Calculated properties

| Compound | System | Method | Remark | Result |
|---|---|---|---|---|
| bare amorphous HfO<sub>2</sub> substrate | bis(ethylbenzene)molybdenum adsorbed, 1.19 nm² cell | ωB97M-V//r2SCAN+rVV10 | not checked against measurements; crowded by its periodic images; one patch of a glass that a learned potential made | adsorption energy for molecular (undissociated) adsorption, negative if favourable -1.72 eV |
| clean TiN(100) | reaction [C2H2N3]* + Mo(CO)6 → [C2H2N3]Mo(CO)5* + CO at a full inhibitor layer of 1,2,4-triazole (bound by triazole → C2H2N3* + ½ H2; 5.6 per nm²), 1.78 nm² cell, gas at 10 Pa | transition-state theory on rev-vdW-DF2//r2SCAN+rVV10 | not checked against measurements; from a constrained structure, not a true saddle; with estimated vibrations | log10(net TOF / s⁻¹) at 150 °C, without competing reactions -9.7; log10(net TOF / s⁻¹) at 250 °C, without competing reactions -8.2; log10(net TOF / s⁻¹) at 350 °C, without competing reactions -7.2 |
| clean NiAl(110) | reaction Hf(NMe2)4 → C8H23HfN4* + H* (by C-H scission; Hf(NMe2)4 = tetrakis(dimethylamido)hafnium) at a full inhibitor layer of butanethiol (bound by BuSH → C4H9S* + ½ H2; 6.5 per nm²), 0.92 nm² cell | optB88-vdW//r2SCAN+rVV10 | not checked against measurements; a surface atom is drawn up, over an unknown barrier; from a constrained structure, not a true saddle; the inhibitors move aside, over an unknown barrier | transition-state energy relative to the separated reactants 5.96 eV; E<sub>TS</sub>(inhibited) − E<sub>TS</sub>(uninhibited), each at its best site 7.19 eV |
| pristine W(110) | reaction C6H9* + H2 → BuCCH + H* at a full inhibitor layer of 1-hexyne (bound by BuCCH → C6H9* + ½ H2; 5.4 per nm²), 1.48 nm² cell | r2SCAN+rVV10 | this method missed its lab check on layers' densities and losses; a barrierless path may exist; a higher saddle may lie on the way; a lower path may exist; the saddle may be that of another motion | ΔE‡ (from the adsorbed state) 0.44 eV; transition-state energy relative to the separated reactants 0.42 eV; maximum activation energy from any minimum along the reaction path 1.16 eV |
| pristine Cu(111) | tetraisopropoxohafnium adsorbed on a full inhibitor layer of acetic acid (bound by AcOH → C2H3O2* + ½ H2; 6.7 per nm²), 1.48 nm² cell | r2SCAN+rVV10 | not checked against measurements | adsorption energy for molecular (undissociated) adsorption, negative if favourable -0.82 eV |
| a-Si<sub>3</sub>N<sub>4</sub> with an areal density of 4.3 per nm² for NH<sub>2</sub> and 4.3 per nm² for NH | reaction [C8H17O3P]H* + Ru(EtCp)2 → [C8H17O3P]Ru(EtCp)* + EtCpH (Ru(EtCp)2 = bis(ethylcyclopentadienyl)ruthenium) at a full inhibitor layer of octylphosphonic acid (bound by OctPO3H2 + NH2* → PC8H18O3* + NH3; 4.3 per nm²), 1.16 nm² cell, gas at 10 Pa | transition-state theory on r2SCAN+rVV10 | not checked against measurements; from a constrained structure, not a true saddle; its edge-sharing tetrahedra may be unusually reactive; one patch of a glass that a learned potential made; the final products' energy is unknown; the slab has a lower form; with estimated vibrations | log10(net TOF / s⁻¹) at 150 °C, without competing reactions -84.3; log10(net TOF / s⁻¹) at 250 °C, without competing reactions -68.4; log10(net TOF / s⁻¹) at 350 °C, without competing reactions -57.7 |
| amorphous Al<sub>2</sub>O<sub>3</sub> with 7.2 OH per 100 Å² of surface | reaction C11H19O2* + H2 → Hthd + H* at a full inhibitor layer of 2,2,6,6-tetramethyl-3,5-heptanedione (enol) (bound by Hthd + OH* → C11H19O2* + H2O; 1.8 per nm²), 1.11 nm² cell, gas at 10 Pa | transition-state theory on optB88-vdW//r2SCAN+rVV10 | r2SCAN+rVV10 missed its lab check on layers' densities and losses; a higher saddle may lie on the way; crowded by its periodic images; one patch of a glass that a learned potential made; the slab has a lower form | log10(net TOF / s⁻¹) at 150 °C, without competing reactions -25.4; log10(net TOF / s⁻¹) at 250 °C, without competing reactions -18.9; log10(net TOF / s⁻¹) at 350 °C, without competing reactions -14.6; log10(net TOF / s⁻¹) at 450 °C, without competing reactions -11.6 |
| bare Ru(0001) | bis(cyclopentadienyl)dimethylhafnium adsorbed on a full inhibitor layer of (dimethylamino)trimethylsilane (bound by SiMe3(NMe2) → SiC5H14N* + ½ H2; 1.9 per nm²), less one molecule per cell,, 1.57 nm² cell, gas at 10 Pa | transition-state theory on optB88-vdW//r2SCAN+rVV10 | not checked against measurements; the inhibitors move aside, over an unknown barrier; with estimated vibrations | log10 of the fractional coverage of physisorbed or chemisorbed intact molecules in equilibrium with the gas at 250 °C, not counting reactions -4.0 |
| amorphous SiO2 with 4.1 OH per nm² | reaction O-[C3H9Si]* + TiI4 → O-TiI3* + [C3H9Si]I at a full inhibitor layer of (dimethylamino)trimethylsilane (bound by SiMe3(NMe2) + H* → SiC3H9* + C2H7N; 2.8 per nm²), less one molecule per cell,, 1.45 nm² cell | optB88-vdW//r2SCAN+rVV10 | not checked against measurements; one patch of a glass that a learned potential made; the slab has a lower form | transition-state energy relative to the separated reactants 1.44 eV; ΔE‡ (from the adsorbed state) 2.21 eV; reaction energy with the products still adsorbed, referenced to the separated reactants -0.16 eV; reaction energy from the separated reactants to the separated products 0.07 eV |
| amorphous Si2N2O with 1.7 NH2, 3.4 OH and 3.4 NH per nm² | reaction O-H* + Ru(PhEt)(Et-chd) → O-Ru(Et-chd)(PhEt·H)* (Ru(PhEt)(Et-chd) = (1-ethyl-1,4-cyclohexadiene)(ethylbenzene)ruthenium), 1.18 nm² cell | r2SCAN+rVV10 | this method missed its lab check on barriers; a higher saddle may lie on the way; a lower path may exist; an unconfirmed saddle; crowded by its periodic images; its edge-sharing tetrahedra may be unusually reactive; one patch of a glass that a learned potential made; the slab has a lower form | ΔE‡ (from the adsorbed state) 1.52 eV; transition-state energy relative to the separated reactants 0.53 eV |
| wurtzite-type CoO(0001) surface with a bridging OH coverage of 5.7 nm⁻² (model of the native oxide of Co) | reaction MoO2Cl2 → MoO2Cl2* (between the inhibitors) at a full inhibitor layer of 3-hexyne (bound by hexyne + H* → C6H11*; 2.8 per nm²), less one molecule per cell,, 1.40 nm² cell, gas at 10 Pa | transition-state theory on r2SCAN+rVV10 | not checked against measurements; a lower path may exist; a surface atom is drawn up, over an unknown barrier; from a constrained structure, not a true saddle; the reference layer relaxed to a lower form; the top may be a constrained point on the way into the layer; with estimated vibrations | log10 of the frequency factor for reaction of the adsorbed molecule in s⁻¹ at 400 °C 13.6; log10 of the first-order rate constant for reaction of the adsorbed species, in s⁻¹, at 400 °C -2.5 |
| amorphous MoO3 with 4.1 OH per nm² (a model of molybdenum's native oxide), carrying the product of Ru(cymene)(chd) → Ru(cymene)* + chd | reaction Ru(cymene)* + H2 → Ru(H2)* + cymene, 1.46 nm² cell, gas at 10 Pa | transition-state theory on r2SCAN+rVV10 | not checked against measurements; a lower path may exist; a structure isn't fully relaxed; from a constrained structure, not a true saddle; includes a rearrangement of the surface; its electronic state is in doubt; one patch of a glass that a learned potential made; the precursor's own reaction is doubtful; with estimated vibrations | log10(net TOF / s⁻¹) at 150 °C, without competing reactions -8.6; log10(net TOF / s⁻¹) at 250 °C, without competing reactions -6.1; log10(net TOF / s⁻¹) at 350 °C, without competing reactions -4.5; log10(net TOF / s⁻¹) at 450 °C, without competing reactions -3.3 |